Calculated properties

CsRb2LaI6 (space group R3) / rev-vdW-DF2 / ΔE_f -1.83 eV atom⁻¹
Cs6B2S5O (space group Pm) / r²SCAN+D3(BJ) / ΔE_f -1.40 eV atom⁻¹